## monoclinic hafnium oxide, Mg–Cu defect pair (Mg<sub>Hf</sub>–Cu<sub>i</sub>), in the q = +1 charge state
r²SCAN results
Bader charge of one O atom 3.0 Å from the defect center: -1.38 e
Bader charge of one O atom 3.1 Å from the defect center: -1.40 e
Bader charge of one Hf atom 3.1 Å from the defect center: 2.66 e
Bader charge of one Hf atom 3.4 Å from the defect center: 2.66 e
Bader charge of one O atom 3.7 Å from the defect center: -1.36 e
Bader charge of one Hf atom 3.9 Å from the defect center: 2.62 e